Calculations on orthorhombic InTiHf3 (Cmcm) with DFT (r2SCAN) yield an enthalpy of formation of -0.10 eV atom⁻¹.

Calculations on Mn4PdNi5 (Pmmm) with DFT-LDA yield a net spin moment of 1.62 μB per atom.

Calculations on tetragonal ZnRhRuTi (110) (P4mm) (4.3 Å film) with hybrid DFT (HSE06) yield an electron work function of 4.46 eV.

Calculations on Ge substituting for Si (Ge_Si) (site 3 of 3) in tetragonal NbSi7C8 (P-4m2) (1 in 14) with PBEsol+DMFT yield a largest persistent d-electron local moment in the paramagnet of 0.351 Bohr magnetons and a largest unscreened (instantaneous) d-shell local moment of 1.636 Bohr magnetons.

Calculations on Sb substituting for Cu (Sb_Cu) in cubic CuBC4N4 (P-43m) (1 in 4) with DFT (PBEsol) (remark: doubtful: the cell isn't fully relaxed) yield a substitution energy of 3.15 eV.

Calculations on a neutral Ga-on-Bi antisite (Ga_Bi) in monoclinic GaBiO3 (Cm) (30-atom cell, from the pure elements) with DFT (r2SCAN) yield an energy of formation of -0.06 eV.

With DFT (r2SCAN), we obtain for a neutral Al-site vacancy (V_Al) (site 5 of 6) in monoclinic Al6Cu2AgNi (Cm) (30-atom cell) an avg. 1NN radial relaxation around the defect (+ outward, − inward) of -0.070 Å and a max. displacement of host atoms of 0.349 Å.

Calculations on orthorhombic TlCs2Sb (100) (Imm2) (13.8 Å film) with DFT (PBEsol) yield an ionization potential of 2.18 eV.